[PBEsol] Mn2Fe4Al3In3 in I4/mmm (remark: doubtful: the cell and its end members may not have kept one structure): enthalpy of mixing ΔH_mix from the P4/mmm end members MnFe₂Al₃ and MnFe₂In₃ = 95.58 meV per atom
[LDA] ordered MnFe₂Al₀.₅In₂.₅ in I4/mmm (remark: doubtful: it includes the strain energy of another functional's geometry): enthalpy of mixing ΔH_mix from the P4/mmm end members MnFe₂Al₃ and MnFe₂In₃ = 23.56 meV per atom